First-principles data

## reduced-density amorphous InGaZnO4 (ρ = 4.75 g cm⁻³), Ga atom (bonded to 4 O at 1.82 to 1.89 Å) (the lower in coupling of 2 such), defect-free, melt-quenched sample 5
HSE06 on r²SCAN geometries results
remark: such values missed their lab check; a learned potential made the glass
quadrupole interaction constant C_Q of the ⁷¹Ga nucleus: 15.0 MHz